First-principles data

Within transition-state theory on RPBE//r2SCAN+rVV10, the reaction SiCl4 → SiCl3* + Cl* (dissociative adsorption) on clean Co(0001) (surface supercell of 0.84 nm²) (remark: r2SCAN+rVV10 missed its lab check on barriers) is found to have a log10 r (r in s⁻¹ per free site), from the gas phase at 1 Torr and 100 °C of -17.8, a log10 r (r in s⁻¹ per free site), from the gas phase at 1 Torr and 200 °C of -13.6, a log10 r (r in s⁻¹ per free site), from the gas phase at 1 Torr and 300 °C of -10.8 and a log10 r (r in s⁻¹ per free site), from the gas phase at 1 Torr and 400 °C of -8.9.
The reaction P(SiH3)3(g) + Cl* → P(SiH3)2* + SiH3Cl(g) (exchange with a surface group; the two bonds swap partners) at a surface Si atom on Si(001)-(2×1):Cl (simulation cell of area 2.36 nm²) was studied in transition-state theory on r2SCAN+rVV10 (remark: not checked against measurements), where its log10 of the barrier-crossing rate in s⁻¹ per vacant site from the gas phase at 400 °C and 1 Torr equals -9.9, its log10 of the barrier-crossing rate in s⁻¹ per vacant site from the gas phase at 600 °C and 1 Torr equals -7.9, its log10 of the barrier-crossing rate in s⁻¹ per vacant site from the gas phase at 800 °C and 1 Torr equals -6.5, its log10 of the barrier-crossing rate in s⁻¹ per vacant site from the gas phase at 1000 °C and 1 Torr equals -5.6, its log10(k/s⁻¹) from the adsorbed state at 400 °C equals -0.9 and its log10(k/s⁻¹) from the adsorbed state at 600 °C equals 1.4.
The reaction O-AlMe(OiPr)* + H2O → O-Al(OH)(OiPr)* + CH4 (co-reactant's ligand exchange; following O-H* + AlMe2(OiPr) → O-AlMe(OiPr)* + CH4; the grafted Al is bonded to two O and one OH of the surface) on hydroxylated monoclinic HfO2(001), with 7.6 bridging OH per nm² (simulation cell of area 1.06 nm²) was studied in transition-state theory on RPBE//r2SCAN+rVV10 (remark: r2SCAN+rVV10 missed its lab check on barriers; the barrier may be largely the molecule's release from another site), where its log10 of the barrier-crossing rate in s⁻¹ per vacant site from the gas phase at 200 °C and 1 Torr equals -5.9, its log10 of the barrier-crossing rate in s⁻¹ per vacant site from the gas phase at 300 °C and 1 Torr equals -4.4, its log10 of the barrier-crossing rate in s⁻¹ per vacant site from the gas phase at 400 °C and 1 Torr equals -3.4, its log10(k/s⁻¹) from the adsorbed state at 100 °C equals -0.4, its log10(k/s⁻¹) from the adsorbed state at 200 °C equals 2.6 and its log10(k/s⁻¹) from the adsorbed state at 300 °C equals 4.5.
Within transition-state theory on HSE06-D3(BJ)//r2SCAN+rVV10, the ligand transfer F* + B(CH3)3 → CH3* + BF(CH3)2, which hands CH3 to a top Al atom (originally bonded to 5 F) on amorphous AlF3 (cell area 1.39 nm²) (remark: r2SCAN+rVV10 missed its lab check on barriers; a higher saddle may lie on the way; one site of one small amorphous model) is found to have a log10 r (r in s⁻¹ per free site) from the gas phase at 1 Torr, 150 °C of -6.5, a log10 r (r in s⁻¹ per free site) from the gas phase at 1 Torr, 250 °C of -5.3, a log10 r (r in s⁻¹ per free site) from the gas phase at 1 Torr, 350 °C of -4.4, a log10(k/s⁻¹) from the adsorbed state at 150 °C of -0.5, a log10(k/s⁻¹) from the adsorbed state at 250 °C of 1.9 and a log10(k/s⁻¹) from the adsorbed state at 350 °C of 3.5.
The ligand transfer F* + SiHCl(CH3)2 → Cl* + SiHF(CH3)2, which hands Cl to a top Sn atom (originally bonded to 5 O and 1 F) on SnO2(110) (rutile, fluorinated, F coverage 9.3 nm⁻²) (cell area 1.29 nm²) was studied in transition-state theory on rev-vdW-DF2//r2SCAN+rVV10 (remark: r2SCAN+rVV10 missed its lab check on barriers; a lower path may exist; sensitive to the slab's thickness), where its log10 r (r in s⁻¹ per free site) from the gas phase at 1 Torr, 150 °C equals -7.8, its log10 r (r in s⁻¹ per free site) from the gas phase at 1 Torr, 250 °C equals -6.2, its log10 r (r in s⁻¹ per free site) from the gas phase at 1 Torr, 350 °C equals -5.1, its log10(k/s⁻¹) from the adsorbed state at 150 °C equals -1.1, its log10(k/s⁻¹) from the adsorbed state at 250 °C equals 1.3 and its log10(k/s⁻¹) from the adsorbed state at 350 °C equals 2.9.
The ligand transfer F* + HI → I* + HF, which hands I to a top In atom (originally bonded to 6 F) on InF3(01-12) slab (cell area 1.17 nm²) was studied in transition-state theory on HSE06-D3(BJ)//r2SCAN+rVV10 (remark: r2SCAN+rVV10 missed its lab check on barriers), where its log10 r (r in s⁻¹ per free site) from the gas phase at 1 Torr, 350 °C equals 4.4, its log10(k/s⁻¹) from the adsorbed state at 150 °C equals 10.7, its log10(k/s⁻¹) from the adsorbed state at 250 °C equals 11.1 and its log10(k/s⁻¹) from the adsorbed state at 350 °C equals 11.4.
The reaction O-Si(OEt)3* + H2O2 → O-Si(OEt)2(OOH)* + EtOH (co-reactant's ligand exchange; following O-H* + Si(OEt)4 → O-Si(OEt)3* + EtOH; the grafted Si is bonded to one O of the surface) on α-cristobalite SiO2(101) slab with 4.9 single Si–OH groups per square nanometer of surface (simulation cell of area 1.63 nm²) was studied in transition-state theory on HSE06-D3(BJ)//r2SCAN+rVV10 with a CCSD(T) cluster correction (remark: r2SCAN+rVV10 missed its lab check on barriers; a lower path may exist; this method's largest rise lies between other states), where its log10 of the barrier-crossing rate in s⁻¹ per vacant site from the gas phase at 100 °C and 1 Torr equals -8.1, its log10 of the barrier-crossing rate in s⁻¹ per vacant site from the gas phase at 200 °C and 1 Torr equals -6.2, its log10 of the barrier-crossing rate in s⁻¹ per vacant site from the gas phase at 300 °C and 1 Torr equals -4.9, its log10 of the barrier-crossing rate in s⁻¹ per vacant site from the gas phase at 400 °C and 1 Torr equals -4.0, its log10(k/s⁻¹) from the adsorbed state at 100 °C equals -4.3 and its log10(k/s⁻¹) from the adsorbed state at 200 °C equals -0.8.
The reaction N-SiH2Cl* + H → N-SiH2* + HCl (ligand's removal by a hydrogen atom; following N-H* + SiH2Cl2 → N-SiH2Cl* + HCl; the grafted Si is bonded to one NH of the surface) on β-Si3N4 (0001) surface with NH2 and NH densities of 6.0 and 6.0 nm⁻², respectively (surface supercell of 1.50 nm²) was studied in transition-state theory on rev-vdW-DF2//r2SCAN+rVV10 (remark: not checked against measurements; a lower path may exist), where its log10 r (r in s⁻¹ per free site), from the gas phase at 1 Torr and 100 °C equals 0.3, its log10 r (r in s⁻¹ per free site), from the gas phase at 1 Torr and 200 °C equals 1.4, its log10 r (r in s⁻¹ per free site), from the gas phase at 1 Torr and 300 °C equals 2.1, its log10 r (r in s⁻¹ per free site), from the gas phase at 1 Torr and 400 °C equals 2.6, its log10(k/s⁻¹) from the adsorbed state at 100 °C equals 5.7 and its log10(k/s⁻¹) from the adsorbed state at 200 °C equals 7.2.
Within transition-state theory on HSE06-D3(BJ)//r2SCAN+rVV10, the reaction AsH3(g) + CH3* → AsH2* + CH4(g) (exchange with a surface group; the molecule's H atom bonds to the surface group's C atom, and the rest of the molecule stays on the surface) at a surface Ga atom on otherwise unpassivated GaAs(110) surface (As-H at a neighbouring site, 1.35 nm² periodic surface cell) (remark: not checked against measurements) is found to have a log10 r (r in s⁻¹ per free site), from the gas phase at 1 Torr and 400 °C of 0.3, a log10 r (r in s⁻¹ per free site), from the gas phase at 1 Torr and 550 °C of 0.6, a log10 r (r in s⁻¹ per free site), from the gas phase at 1 Torr and 700 °C of 0.8, a log10(k/s⁻¹) from the adsorbed state at 400 °C of 4.1, a log10(k/s⁻¹) from the adsorbed state at 550 °C of 5.5 and a log10(k/s⁻¹) from the adsorbed state at 700 °C of 6.4.
The etch step *PH + HF(g) → F (on 1 Ga) + *PH-H (HF splitting its H-F bond; once the site has reacted with 1 HF) on GaP (110) surface, no adsorbates (cell area 1.25 nm²) was studied in transition-state theory on ωB97M-V//r2SCAN+rVV10 (remark: not checked against measurements; a higher saddle may lie on the way), where its log10 r (r in s⁻¹ per free site) from the gas phase at 1 Torr, 250 °C equals -0.4, its log10 r (r in s⁻¹ per free site) from the gas phase at 1 Torr, 600 °C equals 0.9, its log10(k/s⁻¹) from the adsorbed state at 25 °C equals -9.5, its log10(k/s⁻¹) from the adsorbed state at 250 °C equals 0.2 and its log10(k/s⁻¹) from the adsorbed state at 600 °C equals 5.5.
Within transition-state theory on HSE06-D3(BJ)//r2SCAN+rVV10, the etch step CHF3(g) → CF2 (near the surface, with no covalent bond to it) + F (on 2 Zr) + H (on 1 O) (CHF3 breaking its C-F bond) on pristine monoclinic ZrO2(001) (cell area 1.07 nm²) (remark: not checked against measurements; other bonds change too; the surface is metastable, as it has a lower form) is found to have a log10 r (r in s⁻¹ per free site) from the gas phase at 1 Torr, 25 °C of -3.1, a log10 r (r in s⁻¹ per free site) from the gas phase at 1 Torr, 250 °C of -1.1, a log10 r (r in s⁻¹ per free site) from the gas phase at 1 Torr, 600 °C of 0.3, a log10(k/s⁻¹) from the adsorbed state at 25 °C of 0.4, a log10(k/s⁻¹) from the adsorbed state at 250 °C of 5.6 and a log10(k/s⁻¹) from the adsorbed state at 600 °C of 8.4.
Within transition-state theory on ωB97M-V//r2SCAN+rVV10, the etch step HF(g) → F (on 1 Ti) + H (on 1 O), with the surface's Ti-F formed (HF splitting its H-F bond, starting over Ti and O) on fluorinated anatase TiO2(001) slab, terminal F density 4.7 nm⁻² (cell area 1.28 nm²) (remark: not checked against measurements) is found to have a log10 r (r in s⁻¹ per free site) from the gas phase at 1 Torr, 600 °C of 4.4, a log10(k/s⁻¹) from the adsorbed state at 25 °C of 11.6, a log10(k/s⁻¹) from the adsorbed state at 250 °C of 11.9 and a log10(k/s⁻¹) from the adsorbed state at 600 °C of 12.1.